Calculated properties

formula & system & method & remark & a$_{iso}$(²⁷Al) [MHz] & axial part b of the aluminum-27 hyperfine interaction (A∥ = A$_{iso}$ + 2b) [MHz] \\
\hline
sapphire (Al$_{2}$O$_{3}$) & (V$_{\mathrm{O}}$–Ca$_{\mathrm{Al}}$) defect complex, charge +2, spin 1/2, about C1 symmetry, nucleus: Al with 6 O at 1.85 to 1.95 Å, 1.94 Å from the atom with the most spin & r2SCAN on HSE06 geometries & the isotropic part lacks core polarization & -15.5 & 0.79 \\